Calculated properties

DFT (PBEsol) predicts that Si4CGe3 (Amm2, no. 38) (+3% uniaxial deformation along [100], cell otherwise fixed) has an electronic DOS in a window of about ±0.2 eV centered on the Fermi energy of 0.136 states/eV per atom.